DFT results

According to HSE06 (partly with r²SCAN force constants) + T-matrix and Boltzmann transport, a lanthanum-for-silicon substitution (La_{Si}) in zinc blende silicon carbide (net charge -1 per defect, number density 1 x 10^20/cm^3, scattering by free charge carriers excluded) (remark: the same calculation in r2SCAN missed its lab check on dopants that give free carriers; the defect's scattering is probably a little low; may not be converged in the phonon mesh; from a small supercell, whose images affect the defect strongly) has a 300 K lattice thermal conductivity with phonon MFPs boundary-limited to 20 nm of 30.7 W/(m·K), a 300 K lattice thermal conductivity with phonon MFPs boundary-limited to 100 nm of 66.8 W/(m·K) and a 300 K lattice thermal conductivity with phonon MFPs boundary-limited to 1000 nm of 101 W/(m·K).